dissociation of PH2* into PH* and H* on Si-terminated hexagonal MoSi2(10-11) by harmonic transition-state theory on r2SCAN+rVV10//rev-vdW-DF2 (remark: the same calculation in rev-vdW-DF2 missed its lab check on barriers; the surface itself rearranges; the saddle is mainly another motion than the bond's breaking) → log10(k_f/s⁻¹) at 200 °C 4.9, log10(k_f/s⁻¹) at 300 °C 6.3, log10(k_f/s⁻¹) at 400 °C 7.4
elementary step OSiO* + * → SiO* + O* on Mo(110) by harmonic transition-state theory on rev-vdW-DF2 (remark: this method missed its lab check on barriers) → log10(k_f/s⁻¹) at 200 °C 10.9, log10(k_f/s⁻¹) at 300 °C 11.3, log10(k_f/s⁻¹) at 400 °C 11.5, log₁₀(k_−1/s⁻¹), reverse step, per site with θ = 1 for each reacting adsorbate, T = 300 °C 6.3
surface reaction CCO_ads → CO_ads + C_ads over Pt(111) by harmonic transition-state theory on rev-vdW-DF2 (remark: this method missed its lab check on barriers) → log10(k_f/s⁻¹) at 200 °C 4.2, log10(k_f/s⁻¹) at 300 °C 5.7, log10(k_f/s⁻¹) at 400 °C 6.8, log₁₀(k_−1/s⁻¹), reverse step, per site with θ = 1 for each reacting adsorbate, T = 300 °C 0.4
Rh(211): cyclo[CH(CH2CH3)CH2CH2CH2CH2]* → cyclo[C(CH2CH3)CH2CH2CH2CH2]* + H* by harmonic transition-state theory on rev-vdW-DF2 (remark: this method missed its lab check on barriers) → log10(k_f/s⁻¹) at 200 °C 8.4, log10(k_f/s⁻¹) at 300 °C 9.1, log10(k_f/s⁻¹) at 400 °C 9.5, log₁₀(k_−1/s⁻¹), reverse step, per site with θ = 1 for each reacting adsorbate, T = 300 °C 6.0, log10 of the reactive uptake coefficient per gas-surface collision at T = 300 °C -0.1